| crystal | system | method | remark | average length of the bonds undergoing the stretching vibration [Å] |
|---|---|---|---|---|
| α-cristobalite SiO2(101) with 4.9 single silanols per nm² | band of the symmetric N-C stretch of CH3 bonded to N (mixed with the rock of CH3 bonded to N; Si-N stretch of N bonded to two C and Si; the higher in wavenumber of 2 such; one mode per cell) at the reacting site after the step O-H* + SiMe2(NMe2)2 → O-SiMe(NMe2)2* + CH4, 1.6 nm² cell | rev-vdW-DF2 | the product may have lower forms | 1.455 |